First-principles data

AuIn (Pm-3m)
functional: r²SCAN
cell volume per atom: 20.6 A^3/atom